Within DFT-PBE, rhombohedral aluminum carbide ((11-20)-plane biaxial strain: +3.6%) is found to have a wavenumber of the lowest-lying optical phonon at the Brillouin zone centre (negative if imaginary) of 166.3 cm^-1.